Simulation summary

An In atom (bonded to 5 O; 3.81 Å from the defect) at interstitial H (charge -1; as H on metal; nearest metals In at 1.9 Å, In at 2.0 Å, In at 3.6 Å, In at 3.7 Å and In at 3.7 Å) in reduced-density amorphous InGaZnO4 (ρ = 5.53 g cm⁻³) was studied in r²SCAN (remark: such values missed their lab check, which had only other elements; a learned potential made the glass; usually not the lowest form at this charge), where its ¹¹⁵In quadrupolar coupling constant C_Q equals 148 MHz and its EFG asymmetry parameter η equals 0.24.